crystal; space group; system; method; average DOS within approximately ±0.4 eV of the Fermi level [states/eV per atom]; spin polarization near the Fermi level [%]; net μ_spin per cell [μ_B]; maximum atom-resolved spin moment [μ_B]
Zn2AuMn; I-4m2; neutral point defect Zn_{Mn}, periodic cell with 32 atoms; PBEsol; 0.403; -26.28; 25.1; 3.625